Simulation summary

We ran r2SCAN on the LuB2C (100) surface in No. 55 (13.3 Å thick layer) and found that its vacuum work function is 3.32 eV. We ran MACE-MPA-0 (machine-learned potential) on ordered BaCaSnAs1.5P0.5 in No. 8 and found that its formation enthalpy is -0.85 eV atom⁻¹. When CsTiO6I in No. 149 is calculated with PBEsol, the incompressibility is 52 GPa. When substitutional Ge on the Sb site (GeSb) (site 2 of 3) in Al4B2As3Sb3 in No. 8 (1 out of 9) is calculated with HSE06, the calculated max. energy gap near E_F is 0.458 eV and the calculated occupied-unoccupied gap is 0.000 eV. We ran PET-MAD-S 1.6 (machine-learned potential) on Au3InSb2 in No. 139 and found that its frequency of the lowest Γ-point optical mode (negative values denote imaginary frequencies) is 14.98 1/cm. When Nb2Sn3 in No. 64 is calculated with HSE06, the calculated bandgap is 0.00 eV. We ran PBEsol on substitutional O on the N site (ON) in Ti4SiN2 in No. 63 (1 out of 12) and found that its mean density of states in a window of roughly ±0.4 eV centred on E_F is 0.517 states/eV per atom. We ran HLE17 on the (100) surface of Rb2CaBr4 in C2/m (12.2 Å film) and found that its ionization potential is 7.31 eV. When In substituting for Tl in Cs2TlSb in P21/m (12.5% In) is calculated with r2SCAN, the calculated max. energy gap near E_F is 0.592 eV and the calculated occupied-unoccupied gap is 0.592 eV. We ran r2SCAN on the (110) surface of Ti3TaNb in C2/m (6.4 Å film) and found that its average nearest-neighbor distance is 2.687 Å, its film thickness measured between the outermost atomic centers is 5.598 Å and its min. internuclear distance is 2.634 Å. We ran r2SCAN on substitutional Sb on the Sn site (SbSn) in L12 Pt3Sn in No. 221 (1 out of 8) and found that its cell parameter a is 4.028 Å, its average distance from the dopant site to its 12 nearest neighbors is 2.852 Å and its change in average atomic volume is 0.193 %. When the ZrTaRu (110) surface in No. 107 (11.3 Å thick layer) is calculated with r2SCAN+SOC, the mean density of states in a window of roughly ±0.2 eV centred on E_F is 0.778 states/eV per atom. When substitutional Te on the Si site (TeSi) in pyrochlore In2Si2O7 (1 out of 8) is calculated with HSE06, the calculated max. energy gap near E_F is 2.304 eV and the calculated occupied-unoccupied gap is 2.304 eV. We ran r2SCAN on YAgSTe in P21 and found that its mean nearest-neighbour (NN) distance of tellurium for a coordination number of 5 is 2.976 Å. We ran PBEsol on the Au2AgAl (110) surface in No. 123 (8.7 Å thick layer) (remark: doubtful) and found that its mean density of states in a window of roughly ±0.2 eV centred on E_F is 0.330 states/eV per atom. We ran HSE06 on the ZrIrCu (100) surface in No. 63 (4.2 Å thick layer) and found that its mean density of states in a window of roughly ±0.2 eV centred on E_F is 0.454 states/eV per atom. We ran r2SCAN on substitutional Au on the Cu site (AuCu) in RbCu4Se3 in No. 123 (1 out of 16) and found that its mean density of states in a window of roughly ±0.4 eV centred on E_F is 0.485 states/eV per atom. We ran PBEsol on the MoRh3Zn2 (101) surface in No. 123 (5.4 Å thick layer) and found that its calculated bandgap is 0.00 eV. In the lab, bulk MgTe (phase not stated) shows a band gap of 3.5 eV (approximate value). When the (100) surface of MgTe in P42/mnm (7.8 Å film) is calculated with HSE06, the calculated bandgap is 3.58 eV. We ran HSE06 on the ordered Cs0.2K0.8H (110) surface in No. 12 (11.5 Å thick layer) and found that its calculated bandgap is 3.05 eV. We ran r2SCAN on substitutional C on the P site (CP) in Ti4N2PSb in No. 187 (1 out of 4) and found that its mean density of states in a window of roughly ±0.4 eV centred on E_F is 0.563 states/eV per atom. We ran LDA on the ordered Hf0.5Ti0.5Ni (010) surface in No. 11 (4.0 Å thick layer) and found that its mean density of states in a window of roughly ±0.2 eV centred on E_F is 1.052 states/eV per atom. When substitutional W on the Ta site (WTa) in ordered Ta0.5Nb0.5MoC in No. 156 (1 out of 4) is calculated with r2SCAN, the cell parameter a is 3.093 Å, the unit-cell edge length c is 9.482 Å, the average distance from the dopant site to its 3 nearest neighbors is 2.135 Å and the change in average atomic volume is -0.654 %. We ran r2SCAN on InGa3Sb2Bi2 in C2 and found that its mean density of states in a window of roughly ±0.4 eV centred on E_F is 0.049 states/eV per atom and its mixing energy relative to In2SbBi and Ga2SbBi in the I-42d structure is 8.277 meV per atom.